DFT results

At the SevenNet-0 (machine-learned potential) level, P substituting for O in BNbO4 in F-43m (1 in 16) shows a substitution energy E_sub of 4.97 eV.
At the r²SCAN+D3(BJ)-ATM level, calcium incorporated on the sodium sublattice in rhombohedral NaAg₂BiBr₆ in R3 (1-in-4 replacement) shows a substitution energy E_sub of -0.50 eV.